[r²SCAN] Mn2FeIr2CoAl2 (P-4m2) (remark: doubtful: the cell's symmetry or starting geometry may have kept it from a lower structure): mean nearest-neighbour distance = 2.569 Å, lattice parameter along the a axis = 4.260 Å, c-axis length = 5.802 Å
[PBEsol+DMFT] Mn2SSe2, sheet: largest local d moment surviving at long times in the paramagnet = 3.813 Bohr magnetons, max. d-shell μ_inst = 3.955 Bohr magnetons